Simulation summary

Formula	System	Functional	Remark	Result
H3PO4 attack on a B(OH)2-NHSiH3 cluster representing SiBN with B–N bond rupture in aqueous medium	3 further explicit waters, etchant at 1 mol/L, associative path	PBE0-D3(BJ)/SMD//B3LYP-D4	this method missed its lab check	ΔGRC relative to isolated reactants (T = 25 °C) 17.2 kJ mol⁻¹; activation free energy from the separated reactants to the first transition state (B–O bond formation) at 25 °C 50.8 kJ mol⁻¹; Gibbs free energy change for forming the intermediate adduct from the separated reactants at 25 °C 5.0 kJ mol⁻¹; Gibbs energy of the B–N cleavage transition state (TS2) at 25 °C measured from the reactants at infinite separation 29.7 kJ mol⁻¹; G(product complex) − G(separated reactants) at 25 °C -9.2 kJ mol⁻¹
the aqueous cleavage of the Si-N bond of Si(NH2)3-NHSiH3 (a cluster model of silicon nitride) by HF2⁻ with NH4⁺	3 further explicit waters, etchant at 1 mol/L, its parts already together, associative path	PBE0-D3(BJ)/SMD//B3LYP-D4	this method missed its lab check	ΔGRC relative to isolated reactants (T = 25 °C) 1.8 kJ mol⁻¹; activation free energy from the separated reactants to the first transition state (Si–F bond formation) at 25 °C 20.9 kJ mol⁻¹; ΔG(INT1, adduct) at 25 °C relative to separated reactants -36.3 kJ mol⁻¹; Gibbs energy ΔG of the 2nd intermediate (addition complex) relative to the infinitely separated reactants at 25 °C -9.1 kJ mol⁻¹; relative Gibbs energy of the third transition state (hydrogen transfer, 25 °C, separated reactants = 0) 3.7 kJ mol⁻¹; Gibbs free energy of the third intermediate (adduct) relative to the separated reactants at 25 °C 3.9 kJ mol⁻¹
wet-etch step in which aqueous F⁻ breaks the Ge-H bond of the germanium model cluster GeH(GeH3)2-H	4 further explicit waters, etchant at 1 mol/L, direct path with no adduct	ωB97M-V/C-PCM//B3LYP-D4	this method missed its lab check	ΔGRC relative to isolated reactants (T = 25 °C) 44.2 kJ mol⁻¹; ΔG(separated reactants → TS) at 25 °C for Ge–H rupture accompanied by Ge–F formation and H transfer 169.5 kJ mol⁻¹; G(product complex) − G(separated reactants) at 25 °C 43.6 kJ mol⁻¹
Si–Cl bond-breaking reaction of Si(SiH3)3–Cl, a cluster model for Si following halogen-based etching, with HF2⁻(aq)	3 further explicit waters, etchant at 1 mol/L, direct path with no adduct	r2SCAN-D4/SMD//B3LYP-D4	this method missed its lab check	ΔGRC relative to isolated reactants (T = 25 °C) 22.4 kJ mol⁻¹; G(product complex) − G(separated reactants) at 25 °C -21.2 kJ mol⁻¹
OH⁻ attack on Si(OH)F2-F in water leading to Si–F cleavage	3 further explicit waters, etchant at 1 mol/L, associative path	LC-ωPBE-D3(BJ)/SMD//B3LYP-D4	this method missed its lab check	ΔGRC relative to isolated reactants (T = 25 °C) -44.1 kJ mol⁻¹; ΔG(separated reactants → TS1) for Si-O formation with 2 H transfers at 25 °C 2.2 kJ mol⁻¹; Gibbs free energy change for forming the intermediate adduct from the separated reactants at 25 °C -72.1 kJ mol⁻¹; Gibbs energy of the Si–F cleavage transition state (TS2) at 25 °C measured from the reactants at infinite separation -35.5 kJ mol⁻¹; G(product complex) − G(separated reactants) at 25 °C -60.7 kJ mol⁻¹
aqueous cleavage of the Si-N bond of Si(NHSiH3)2(OH)-NHSiH3 (a cluster model of silicon nitride) by NH2OH (by its O)	3 further explicit waters, etchant at 1 mol/L, associative path	ωB97M-V/C-PCM//B3LYP-D4	this method missed its lab check	ΔGRC relative to isolated reactants (T = 25 °C) 17.1 kJ mol⁻¹; activation free energy from the separated reactants to the first transition state (Si–O bond formation) at 25 °C 65.2 kJ mol⁻¹; ΔG(INT1, adduct) at 25 °C relative to separated reactants 62.5 kJ mol⁻¹; free energy of the hydrogen-transfer transition state TS2 with respect to the isolated reactants at 25 °C 73.7 kJ mol⁻¹; Gibbs energy ΔG of the 2nd intermediate (addition complex) relative to the infinitely separated reactants at 25 °C 39.8 kJ mol⁻¹; Gibbs free energy of the third intermediate (adduct) relative to the separated reactants at 25 °C 42.2 kJ mol⁻¹
aqueous cleavage of the Si-O bond of SiF3-OAs(OH)2 (a cluster model of arsenic-doped oxide) by water	3 further explicit waters, in pure water, associative path	ωB97M-V/C-PCM//B3LYP-D4	this method missed its lab check	ΔGRC relative to isolated reactants (T = 25 °C) 14.4 kJ mol⁻¹; activation free energy from the separated reactants to the first transition state (Si–O bond formation) at 25 °C 22.1 kJ mol⁻¹; ΔG(INT1, adduct) at 25 °C relative to separated reactants 7.7 kJ mol⁻¹; Gibbs energy ΔG of the 2nd intermediate (addition complex) relative to the infinitely separated reactants at 25 °C 12.7 kJ mol⁻¹; Gibbs free energy of the third intermediate (adduct) relative to the separated reactants at 25 °C 28.8 kJ mol⁻¹; fourth transition-state free energy with respect to infinitely separated reactants (silicon–oxygen bond cleavage, 25 °C) 27.2 kJ mol⁻¹
the aqueous cleavage of the In-N bond of [In(OH)3-NH2]⁻ (a cluster model of InN in an alkali) by F⁻	3 further explicit waters, etchant at 1 mol/L, a path on which the metal first binds the new group	PBE0-D3(BJ)/SMD//B3LYP-D4	this method missed its lab check; continuum solvation is poor at so high a charge; includes the metal's uptake of water; the metal may hold too few waters	ΔGRC relative to isolated reactants (T = 25 °C) -15.5 kJ mol⁻¹; activation free energy from the separated reactants to the first transition state (In–F bond formation) at 25 °C 6.5 kJ mol⁻¹; Gibbs free energy change from the separated reactants to the bond-intact intermediate bearing a new non-water ligand on the metal center at 25 °C -9.5 kJ mol⁻¹; Gibbs energy of the In–N cleavage transition state (TS2) at 25 °C measured from the reactants at infinite separation 16.1 kJ mol⁻¹; G(product complex) − G(separated reactants) at 25 °C -4.5 kJ mol⁻¹
cleavage of the Si–O bond in Si(CH3)3-OSiH3, a molecular model of low-k organosilicate glass, by aqueous HF	3 further explicit waters, etchant at 1 mol/L, associative path	PBE0-D3(BJ)/SMD//B3LYP-D4	this method missed its lab check	ΔGRC relative to isolated reactants (T = 25 °C) 27.0 kJ mol⁻¹; Gibbs free energy change for forming the intermediate adduct from the separated reactants at 25 °C 111.9 kJ mol⁻¹; G(product complex) − G(separated reactants) at 25 °C 19.0 kJ mol⁻¹
OH⁻ attack on an In(OH)2(H2O)-OIn(OH)2(H2O) cluster representing In2O3 with In–O bond rupture in aqueous medium	3 further explicit waters, etchant at 1 mol/L, hydrolysis	LC-ωPBE-D3(BJ)/SMD//B3LYP-D4	this method missed its lab check; includes the metal's uptake of water; the metal may hold too few waters; forms with a further bridge, which can be much lower, were left out	ΔGRC relative to isolated reactants (T = 25 °C) -50.1 kJ mol⁻¹; free energy barrier to In–O bond breaking measured from the isolated reactants at 25 °C -27.7 kJ mol⁻¹; G(product complex) − G(separated reactants) at 25 °C -33.7 kJ mol⁻¹
aqueous-phase scission of the germanium–tin bond in GeF3-SnH3 (a molecular model for GeSn) by the F⁻ ion	3 further explicit waters, etchant at 1 mol/L, associative path	ωB97M-V/C-PCM//B3LYP-D4	this method missed its lab check	ΔGRC relative to isolated reactants (T = 25 °C) 44.4 kJ mol⁻¹; ΔG(INT1, adduct) at 25 °C relative to separated reactants -18.8 kJ mol⁻¹; Gibbs free energy of TS2 (Ge–O bond formation) relative to the separated reactants at 25 °C -12.6 kJ mol⁻¹; Gibbs energy ΔG of the 2nd intermediate (addition complex) relative to the infinitely separated reactants at 25 °C -13.7 kJ mol⁻¹; Gibbs free energy of TS3 (Ge-Sn bond cleavage) relative to the separated reactants at 25 °C 84.2 kJ mol⁻¹; G_rel of intermediate 3 (bond cleaved, new substituent on the central atom, 25 °C, zero at isolated reactants) 73.9 kJ mol⁻¹
HF attack on a Ge(GeH3)(SiH3)(OH)-SiH3 cluster representing SiGe with Ge–Si bond rupture in aqueous medium	3 further explicit waters, etchant at 1 mol/L, direct path with no adduct	PBE0-D3(BJ)/SMD//B3LYP-D4	this method missed its lab check	ΔGRC relative to isolated reactants (T = 25 °C) 12.8 kJ mol⁻¹; Gibbs free energy of the transition state (Ge–F formation, Ge–Si cleavage, 2 H transfers) relative to the separated reactants at 25 °C 152.6 kJ mol⁻¹; G(product complex) − G(separated reactants) at 25 °C 8.5 kJ mol⁻¹
reaction of SiH3-F with aqueous H3O⁺ that breaks the Si-F bond by acid hydrolysis	3 further explicit waters, etchant at 1 mol/L, associative path	r2SCAN-D4/SMD//B3LYP-D4	this method missed its lab check; probably too high, as the hydronium must stay beside the bond	ΔGRC relative to isolated reactants (T = 25 °C) 30.8 kJ mol⁻¹; Gibbs free energy change for forming the intermediate adduct from the separated reactants at 25 °C 46.3 kJ mol⁻¹; relative Gibbs energy of TS2 (Si-F cleavage and H transfer, 25 °C, separated reactants = 0) 69.7 kJ mol⁻¹; G(product complex) − G(separated reactants) at 25 °C 50.5 kJ mol⁻¹
OH⁻ attack on a MoO2(OH)-OMoO2OH cluster representing MoO3 with Mo–O bond rupture in aqueous medium	3 further explicit waters, etchant at 1 mol/L, hydrolysis	DLPNO-CCSD(T)/CBS//B3LYP-D4 plus ωB97M-V/SMD solvation	this method missed its lab check; includes the metal's uptake of water; the metal may hold too few waters; forms with a further bridge, which can be much lower, were left out	ΔGRC relative to isolated reactants (T = 25 °C) -88.9 kJ mol⁻¹; free energy barrier to Mo–O bond breaking measured from the isolated reactants at 25 °C -51.1 kJ mol⁻¹; G(product complex) − G(separated reactants) at 25 °C -55.9 kJ mol⁻¹
water attack on Si(GeH3)F2–H (molecular model of SiGe) with Si–H bond scission in the aqueous phase	3 further explicit waters, in pure water, associative path	PBE0-D3(BJ)/SMD//B3LYP-D4	this method missed its lab check	ΔGRC relative to isolated reactants (T = 25 °C) 21.7 kJ mol⁻¹; ΔG(separated reactants → TS1) for Si-O formation with 2 H transfers at 25 °C 43.7 kJ mol⁻¹; Gibbs free energy change for forming the intermediate adduct from the separated reactants at 25 °C 24.6 kJ mol⁻¹; ΔG‡ of TS2 (Si–H scission with H transfer, 25 °C) measured from the separated reactants 56.5 kJ mol⁻¹; G(product complex) − G(separated reactants) at 25 °C -78.1 kJ mol⁻¹
breaking of the In–O bond in the In2O3 model compound In(OH)2(H2O)-OIn(OH)2(H2O) by ethanoic acid under aqueous conditions	3 further explicit waters, etchant at 1 mol/L, a path on which the metal first binds the new group	ωB97M-V/C-PCM//B3LYP-D4	this method missed its lab check; includes the metal's uptake of water; the metal may hold too few waters; forms with a further bridge, which can be much lower, were left out	ΔGRC relative to isolated reactants (T = 25 °C) -63.7 kJ mol⁻¹; activation free energy from the separated reactants to the first transition state (In–O bond formation) at 25 °C -57.6 kJ mol⁻¹; Gibbs free energy change from the separated reactants to the bond-intact intermediate bearing a new non-water ligand on the metal center at 25 °C -80.2 kJ mol⁻¹; Gibbs energy of the second transition state relative to the separated reactants (In-O forms and In-O breaks, 25 °C) -58.8 kJ/mol; G(product complex) − G(separated reactants) at 25 °C -66.0 kJ mol⁻¹
aqueous cleavage of the B-N bond of B(OH)2-NHB(NH2)2 (a cluster model of boron nitride) by acid hydrolysis with H3O⁺	3 further explicit waters, etchant at 1 mol/L, associative path	r2SCAN-D4/SMD//B3LYP-D4	this method missed its lab check	ΔGRC relative to isolated reactants (T = 25 °C) -11.1 kJ mol⁻¹; activation free energy from the separated reactants to the first transition state (B–O bond formation) at 25 °C 34.8 kJ mol⁻¹; ΔG(INT1, adduct) at 25 °C relative to separated reactants 9.1 kJ mol⁻¹; free energy of the hydrogen-transfer transition state TS2 with respect to the isolated reactants at 25 °C 12.3 kJ mol⁻¹; Gibbs energy ΔG of the 2nd intermediate (addition complex) relative to the infinitely separated reactants at 25 °C 12.9 kJ mol⁻¹; G(product complex) − G(separated reactants) at 25 °C -35.9 kJ mol⁻¹
aqueous cleavage of the Hf-O bond of Hf(OH)3-OAl(OH)2(H2O) (a cluster model of doped or mixed HfO2) by H3PO4	3 further explicit waters, etchant at 1 mol/L, a path on which the metal first binds the new group	LC-ωPBE-D3(BJ)/SMD//B3LYP-D4	this method missed its lab check; includes the metal's uptake of water; the metal may hold too few waters; forms with a further bridge, which can be much lower, were left out	ΔGRC relative to isolated reactants (T = 25 °C) -33.5 kJ mol⁻¹; free energy of intermediate 1 (bond not yet cleaved, new ligand other than water bound to the metal) at 25 °C with respect to the separated reactants -74.5 kJ mol⁻¹; free energy of the hydrogen-transfer transition state TS2 with respect to the isolated reactants at 25 °C -53.5 kJ mol⁻¹; free energy of intermediate 2, with the bond unbroken and a new non-aqua ligand on the metal centre, relative to the isolated reactants at 25 °C -123.4 kJ mol⁻¹; Gibbs free energy of TS3 (Hf-O bond cleavage) relative to the separated reactants at 25 °C -61.7 kJ mol⁻¹; G(product complex) − G(separated reactants) at 25 °C -68.3 kJ mol⁻¹
aqueous oxidation of the Si-Si bond of SiH2(SiH3)-SiH3 (a cluster model of silicon) by H2O2 with F⁻	3 further explicit waters, etchant at 1 mol/L, its parts already together, multistep oxidation	ωB97M-V/SMD//B3LYP-D4	this method missed its lab check	ΔGRC relative to isolated reactants (T = 25 °C) 23.5 kJ mol⁻¹; ΔG(separated reactants → TS1) for Si-O formation with 2 H transfers at 25 °C 77.8 kJ mol⁻¹; Gibbs free energy of the intermediate (bond intact) relative to the separated reactants at 25 °C 74.9 kJ mol⁻¹; relative free energy ΔG of transition state 2 (4 H transfers accompanying Si–O formation and rupture of Si–Si and O–O) at 25 °C with the separated reactants taken as zero 106.0 kJ mol⁻¹; G(product complex) − G(separated reactants) at 25 °C -478.4 kJ mol⁻¹
aqueous-phase scission of the zirconium–oxygen bond in Zr(OH)3-OZr(OH)3 (a molecular model for ZrO2) by the Cl⁻ ion	3 further explicit waters, etchant at 1 mol/L, a path on which the metal first binds the new group	ωB97M-V/C-PCM//B3LYP-D4	this method missed its lab check; includes the metal's uptake of water; the metal may hold too few waters; forms with a further bridge, which can be much lower, were left out	ΔGRC relative to isolated reactants (T = 25 °C) -107.9 kJ mol⁻¹; activation free energy from the separated reactants to the first transition state (Zr–Cl bond formation) at 25 °C -83.8 kJ mol⁻¹; Gibbs free energy change from the separated reactants to the bond-intact intermediate bearing a new non-water ligand on the metal center at 25 °C -123.8 kJ mol⁻¹; Gibbs energy of the Zr–O cleavage transition state (TS2) at 25 °C measured from the reactants at infinite separation -62.7 kJ mol⁻¹; G(product complex) − G(separated reactants) at 25 °C -66.5 kJ mol⁻¹
aqueous cleavage of the Si-N bond of SiCl(OH)2-NHSiH3 (a cluster model of nitride with leftover Cl) by F⁻	3 further explicit waters, etchant at 1 mol/L, associative path	DLPNO-CCSD(T)/CBS//B3LYP-D4 plus ωB97M-V/SMD solvation	this method missed its lab check	ΔGRC relative to isolated reactants (T = 25 °C) 15.8 kJ mol⁻¹; activation free energy from the separated reactants to the first transition state (Si–F bond formation) at 25 °C 30.7 kJ mol⁻¹; Gibbs free energy change for forming the intermediate adduct from the separated reactants at 25 °C -14.2 kJ mol⁻¹; Gibbs free energy ΔG at 25 °C of the second transition state, involving cleavage of the Si–N bond and 2 hydrogen transfers, referenced to infinitely separated reactants 74.3 kJ mol⁻¹; G(product complex) − G(separated reactants) at 25 °C -29.3 kJ mol⁻¹
aqueous cleavage of the Si-O bond of Si(OH)3-OH by H2O2 (keeping its O-O bond)	3 further explicit waters, etchant at 1 mol/L, associative path	PBE0-D3(BJ)/SMD//B3LYP-D4	this method missed its lab check	ΔGRC relative to isolated reactants (T = 25 °C) 13.1 kJ mol⁻¹; ΔG(INT1, adduct) at 25 °C relative to separated reactants 72.1 kJ mol⁻¹; Gibbs energy ΔG of the 2nd intermediate (addition complex) relative to the infinitely separated reactants at 25 °C 65.8 kJ mol⁻¹; Gibbs free energy of the third intermediate (adduct) relative to the separated reactants at 25 °C 64.5 kJ mol⁻¹; Gibbs free energy of TS3 (Si-O bond cleavage) relative to the separated reactants at 25 °C 69.9 kJ mol⁻¹; G(product complex) − G(separated reactants) at 25 °C 25.8 kJ mol⁻¹
rupture of the Ge–H bond in GeH(GeH3)2-H (a cluster representing germanium) on reaction with HF2⁻ in aqueous medium	1 further explicit water, etchant at 1 mol/L, direct path with no adduct	r2SCAN-D4/SMD//B3LYP-D4	this method missed its lab check; with so few waters the separated reactants lie too high, so the etchant seems too reactive	ΔGRC relative to isolated reactants (T = 25 °C) 31.2 kJ mol⁻¹; ΔG(separated reactants → TS) at 25 °C for Ge–H rupture accompanied by Ge–F formation and H transfer 120.9 kJ mol⁻¹; G(product complex) − G(separated reactants) at 25 °C 24.1 kJ mol⁻¹
Si–O bond cleavage by aqueous OH⁻ in the low-k organosilicate cluster model Si(CH3)2(OH)-OSi(OH)3	3 further explicit waters, etchant at 1 mol/L, associative path	r2SCAN-D4/SMD//B3LYP-D4	this method missed its lab check	ΔGRC relative to isolated reactants (T = 25 °C) -30.7 kJ mol⁻¹; activation free energy from the separated reactants to the first transition state (Si–O bond formation) at 25 °C 41.4 kJ mol⁻¹; Gibbs free energy change for forming the intermediate adduct from the separated reactants at 25 °C 35.9 kJ mol⁻¹; Gibbs energy of the Si–O cleavage transition state (TS2) at 25 °C measured from the reactants at infinite separation 52.8 kJ mol⁻¹; G(product complex) − G(separated reactants) at 25 °C -13.2 kJ mol⁻¹
the aqueous cleavage of the Si-N bond of Si(NH2)3-NH2 (a cluster model of silicon nitride) by OH⁻	3 further explicit waters, etchant at 1 mol/L, associative path	ωB97M-V/C-PCM//B3LYP-D4	this method missed its lab check	ΔGRC relative to isolated reactants (T = 25 °C) 36.5 kJ mol⁻¹; activation free energy from the separated reactants to the first transition state (Si–O bond formation) at 25 °C 72.8 kJ mol⁻¹; ΔG(INT1, adduct) at 25 °C relative to separated reactants 51.9 kJ mol⁻¹; free energy of the hydrogen-transfer transition state TS2 with respect to the isolated reactants at 25 °C 57.1 kJ mol⁻¹; Gibbs energy ΔG of the 2nd intermediate (addition complex) relative to the infinitely separated reactants at 25 °C 44.5 kJ mol⁻¹; G(product complex) − G(separated reactants) at 25 °C -28.2 kJ mol⁻¹
aqueous oxidation of the Si-Si bond of SiH-Si under the dimer of a nine-atom cage cut from Si(100) and capped with H (a cluster model of silicon) by HO2⁻	3 further explicit waters, etchant at 1 mol/L, multistep oxidation	PBE0-D3(BJ)/SMD//B3LYP-D4	this method missed its lab check	ΔGRC relative to isolated reactants (T = 25 °C) 17.3 kJ mol⁻¹; Gibbs free energy of the intermediate (bond intact) relative to the separated reactants at 25 °C 11.2 kJ mol⁻¹; G_rel of TS2 (Si–O formation, Si–Si and O–O scission, 25 °C, zero at isolated reactants) 37.5 kJ mol⁻¹; G(product complex) − G(separated reactants) at 25 °C -461.7 kJ mol⁻¹
Ge–Si bond oxidation by peracetic acid in water (GeF3–SiH3 cluster model of SiGe)	3 further explicit waters, etchant at 1 mol/L, multistep oxidation	PBE0-D3(BJ)/SMD//B3LYP-D4	this method missed its lab check	ΔGRC relative to isolated reactants (T = 25 °C) 22.5 kJ mol⁻¹; Gibbs energy of the first transition state relative to the separated reactants (Si-O forms, Ge-Si breaks and H transfer, 25 °C) 34.1 kJ/mol; relative Gibbs free energy of the intermediate at 25 °C (bond broken and not replaced, separated reactants = 0) -42.0 kJ mol⁻¹; Gibbs energy of the second transition state relative to the separated reactants (2 Ge-O bonds form, O-O breaks and 2 H transfers, 25 °C) 11.7 kJ/mol; G(product complex) − G(separated reactants) at 25 °C -432.7 kJ mol⁻¹
oxidation of the SiGe model compound Ge(SiH3)3–H at the Ge–H bond with HO2⁻ in aqueous solution	3 further explicit waters, etchant at 1 mol/L, one-step oxidation	LC-ωPBE-D3(BJ)/SMD//B3LYP-D4	this method missed its lab check	ΔGRC relative to isolated reactants (T = 25 °C) 27.3 kJ mol⁻¹; ΔG‡ relative to separated reactants (Ge-O and H-O forming, Ge-H and O-O breaking, 25 °C) 150.6 kJ mol⁻¹; G(product complex) − G(separated reactants) at 25 °C -328.7 kJ mol⁻¹
breaking of the Si–O bond in the SiO2 model compound Si(OSiH3)F2-OSiH3 by ethanoic acid under aqueous conditions	3 further explicit waters, etchant at 1 mol/L, associative path	r2SCAN-D4/SMD//B3LYP-D4	this method missed its lab check	ΔGRC relative to isolated reactants (T = 25 °C) 27.4 kJ mol⁻¹; Gibbs free energy change for forming the intermediate adduct from the separated reactants at 25 °C 41.4 kJ mol⁻¹; Gibbs free energy ΔG at 25 °C of the second transition state, involving cleavage of the Si–O bond and 2 hydrogen transfers, referenced to infinitely separated reactants 77.9 kJ mol⁻¹; G(product complex) − G(separated reactants) at 25 °C 54.1 kJ mol⁻¹
aqueous oxidation of the Si-C bond of Si(OH)3-CH2SiH3 (a cluster model of SiC or SiCO) by H2SO5	3 further explicit waters, etchant at 1 mol/L, its parts already together, multistep oxidation	r2SCAN-D4/SMD//B3LYP-D4	this method missed its lab check	ΔGRC relative to isolated reactants (T = 25 °C) 6.8 kJ mol⁻¹; ΔG(separated reactants → TS1) for Si-O formation with 2 H transfers at 25 °C 59.7 kJ mol⁻¹; Gibbs free energy change for forming the intermediate adduct from the separated reactants at 25 °C 50.5 kJ mol⁻¹; Gibbs energy of the second transition state relative to the separated reactants (C-O forms, Si-C breaks, O-O breaks and H transfer, 25 °C) 90.1 kJ/mol; G(product complex) − G(separated reactants) at 25 °C -302.4 kJ mol⁻¹
Si(CH3)(OH)2–OSi(OH)3 + H3O⁺(aq) (Si–O acid hydrolysis, low-k OSG cluster model)	3 further explicit waters, etchant at 1 mol/L, associative path	ωB97M-V/C-PCM//B3LYP-D4	this method missed its lab check; probably too high, as the hydronium must stay beside the bond	ΔGRC relative to isolated reactants (T = 25 °C) 27.7 kJ mol⁻¹; Gibbs energy of activation for TS1 measured from the separated reactants (Si-O formation and H transfer, 25 °C) 91.1 kJ mol⁻¹; Gibbs free energy change for forming the intermediate adduct from the separated reactants at 25 °C 88.2 kJ mol⁻¹; relative Gibbs energy of TS2 (Si-O cleavage and H transfer, 25 °C, separated reactants = 0) 98.8 kJ mol⁻¹; G(product complex) − G(separated reactants) at 25 °C 48.7 kJ mol⁻¹
low-k OSG Si-O scission by F⁻(aq) with NH4⁺(aq) (cluster model Si(CH3)(OH)2-OSiH3)	3 further explicit waters, etchant at 1 mol/L, its parts already together, associative path	r2SCAN-D4/SMD//B3LYP-D4	this method missed its lab check	ΔGRC relative to isolated reactants (T = 25 °C) 6.4 kJ mol⁻¹; activation free energy from the separated reactants to the first transition state (Si–F bond formation) at 25 °C 50.5 kJ mol⁻¹; Gibbs free energy change for forming the intermediate adduct from the separated reactants at 25 °C 37.1 kJ mol⁻¹; Gibbs energy of the Si–O cleavage transition state (TS2) at 25 °C measured from the reactants at infinite separation 58.7 kJ mol⁻¹; G(product complex) − G(separated reactants) at 25 °C 17.0 kJ mol⁻¹